| Formula | Space group | System | Functional | Remark | Result |
|---|---|---|---|---|---|
| KBi2 | Fd-3m | - | PBE+D3(BJ) | - | formation energy per atom -0.3 eV per atom |
| Ag1 Ca1 O2 | Cmme, No. 67 | uniaxial strain ε = +1.2% along [001] | MACE-MPA-0 (machine-learned potential) | - | strain energy per atom 0.613 meV per atom; tension-positive uniaxial stress 1.179 GPa |
| ordered Ge0.125Si0.875 | Pm, No. 6 | - | optB88-vdW | - | calculated band gap 0.4 eV |
| Ag1 I3 K1 Na1 | Pmm2, No. 25 | - | DFT-PBEsol | doubtful | hole effective mass (harmonic mean over directions) 1.173 m0 |